gaseous VCl3(NMe2)⁻, triplet, anion of: trichloro(dimethylamido)vanadium; ωB97X-D3(BJ); minimum center–ligand bond length r(V–Cl) 2.275 Å; longest V–Cl distance from the central atom to a ligand 2.288 Å; r(V-N) 1.858 Å; minimum Cl-V-Cl angle 108 °; θ_max(Cl–V–Cl) 112 °; smallest angle between V–Cl and V–N bonds at the same V atom 106 °
amorphous oxide of In and Zn in the atomic ratio 1:5, Zn atom (bonded to 5 O; 2.63 Å from the defect) at interstitial H (charge -1; as H on metal; nearest metals Zn at 1.6 Å, Zn at 1.7 Å, Zn at 2.4 Å, Zn at 2.6 Å and Zn at 3.1 Å); DFT-r2SCAN (remark: not checked against measurements; a learned potential made the glass; usually not the lowest form at this charge; without the cell's charged background, about 0.2 eV higher per unit of positive charge; with the core hole its sign may differ); initial-state chemical shift of the Zn 1s binding energy from its mean in the defect-free film 0.18 eV; Zn 1s binding energy shift in the initial-state approximation, relative to the same atom without the defect 0.12 eV
NiSi2 [Fm-3m], randomly placed interstitial N atoms, 2.9 per 100 lattice sites; r2SCAN on PBEsol geometries; electronic density of states at the Fermi energy, N(EF) 0.25 states/(eV atom)
the reaction Ru(Me-amd)2(CO)* → Ru(Me-amd)(CO)* + Me-amd* on Ru(10-11), Me-amd: N,N'-dimethylacetamidinate; r2SCAN+rVV10//rev-vdW-DF2 (remark: this method puts whole depositions too far uphill; close to its periodic image, so may depend on the cell's size); reaction energy with each species adsorbed separately -0.67 eV
bare Cu(111), ordered monolayer of the carboxylic acid C12H25NO2 (R-COOH → RCOO* + ½ H2, R = 11-aminoundecyl), 5.21 molecules per nm², 2 per cell; rev-vdW-DF2 (remark: this kind of calculation missed its lab check); adlayer thickness from the outermost atom of the uncoated surface to that of the adsorbates, disregarding hydrogen 16.0 Å
C40 molybdenum disilicide, F_Si; r2SCAN with HSE06 band edges + a hydrogenic model with r2SCAN's band mass (remark: an unsure finite-size correction; a less sure level; this method missed its lab check); (-/2-) defect level above the top of the valence band 0.01 eV; (-/2-) defect level below the bottom of the conduction band 0.53 eV
cubic gallium arsenide [F-43m, #216], under a constant hydrostatic tension of 2 GPa, in shear on (111) along [11-2], other stresses relaxed, stress and strain counted from the hydrostatic state; DFT-PBEsol; true shear stress at a shear strain of 21% 4.81 GPa; true shear stress at a shear strain of 24.5% 5.10 GPa; true shear stress at a shear strain of 28% 5.22 GPa; true shear stress at a shear strain of 31.5% 5.24 GPa; true shear stress at a shear strain of 35% 5.18 GPa; true shear stress at a shear strain of 38.5% 5.08 GPa
dissociation of adsorbed AlH(CH3)I into AlH(CH3)* and I* on Al-terminated Al3Ti(110); RPBE//rev-vdW-DF2; Ea from the adsorbed reactant 0.07 eV; transition-state energy relative to the gas-phase reactant -1.15 eV
vapor-phase conversion of Ni(CH2CHCH2)2 and SiH2Cl2 into Ni(CH2CHCH2)Cl and SiH2ClCH2CHCH2 by exchange of ligands; PBE0-D3(BJ)//ωB97X-D3(BJ) (remark: not checked against measurements); activation enthalpy at 298 K relative to the separated reactants on the singlet surface 66.9 kJ mol⁻¹
La substituting for Ti in a TiN(001)/monoclinic ZrO2(010)/TiN(001) stack carrying 5.5 extra O atoms per nm², in the electrode's outer plane at interface 1, at a site bonded to 5 N + 1 O, 9.2×10¹³ per cm²; DFT-PBEsol (remark: one site in one model); net Bader charge of the La atom 1.85 e
amorphous multicomponent oxide with In, Ga and Zn cations in a mole ratio of 4:1:1, O atom (neighbours Ga at 1.87 Å (which has 5 O), In at 2.10 Å (6 O), In at 2.10 Å (5 O); 2.39 Å from the defect) at an O vacancy (charge +2; the missing O was bonded to 3 In and 1 Zn; nearest metals In at 2.4 Å, In at 2.4 Å, In at 2.5 Å, Zn at 2.5 Å and Zn at 3.2 Å); LAK ΔSCF on r2SCAN geometries (remark: not checked against measurements; a learned potential made the glass; without the cell's charged background, about 0.2 eV higher per unit of positive charge); O 1s core-level shift (CLS) from the mean O binding energy in the pristine film 0.63 eV
H-terminated Ge(110) (apart from the reaction site), band of the umbrella of GeH3 bonded to Ge (one mode per cell) at the reacting site after the step GeH4(g) → GeH3* + H* (at two bonded surface atoms (bare Ge and bare Ge)), 1.4 nm² cell; r2SCAN+rVV10 (remark: not checked against measurements; this method's intensities are noisy on Si and Ge, and weak ones by twofold or more; the product may have lower forms); infrared intensity I⊥ (per cell, field perpendicular to the surface plane) 89 km/mol
hexagonal Sn3Zr5P [P6_3/mcm, #193], r2SCAN structure; r2SCAN + Boltzmann transport with a constant relaxation time (remark: this method missed its lab check on Hall coefficients for a constant mean free path; a component's sign depends on the scattering that is assumed); normal Hall coefficient at 295 K (low field along a, negative for n-type conduction) 6.05 ×10⁻¹⁰ m³/C; ordinary weak-field Hall coefficient at 295 K with the field along the c axis (negative for electron-like carriers) -1.97 ×10⁻¹⁰ m³/C; orientationally averaged weak-field ordinary Hall coefficient at 295 K 3.38 ×10⁻¹⁰ m³/C
aluminum nitride, V_Al–La_Al, in the lowest form on its migration path; DFT-HSE06 (remark: not checked against measurements); relaxation volume in charge state -3 with the Fermi level at the valence band maximum 20.0 Å3; relaxation volume for q = -3, EF at the CBM -1.0 Å3
amorphous SiO2 surface with OH at an areal density of 4.1 nm⁻², Si atom (in Cl2Si; bonded to 2 Cl, and to O and Si of the surface) of reacted SiCl2 (inserted into a surface Si-O bond), coverage 0.69 per nm²; HSE06 ΔSCF on r2SCAN+rVV10 geometries (remark: its lab check passed, but had no case like this; one small patch, and a learned potential made the glass; the surface is metastable, as it has a lower form; other products may be lower); Si 2p3/2 XPS peak position on a binding-energy scale zeroed at the adsorbate-free surface's vacuum level and calibrated with one measured line 108.57 eV; Si 2p3/2 BE shift from the substrate signal -0.34 eV
N-doped m-HfO2 (P21/c), 6.25% of anion sites substituted, with 3.12% compensating O vacancies, stress-free, Hf32O58N4 cell; DFT-r2SCAN (remark: not checked against measurements); energy difference from the polar Pca2_1 phase, E − E(Pca2_1) -71.4 meV per formula unit